crystal & case & functional & remark & minimum bond distance r_min(N–Si) [Å] & length of the longest nitrogen–silicon bond [Å] & N–Ta bond length to the surface [Å] & height above the topmost non-hydrogen atom of the adsorbate-free surface [Å] \\
\hline
distorted, bare (100) slab of cubic TaN & N atom (bonded to 3 Si, and to Ta of the surface) of intact adsorbed trisilylamine, areal coverage of 0.65 per square nanometer & r²SCAN+rVV10 & the thin slab distorts; the surface is metastable, as it has a lower form; at best metastable, as a reacted form is lower; a bond of the surface opens & 1.77 & 1.90 & 2.31 & 1.6 \\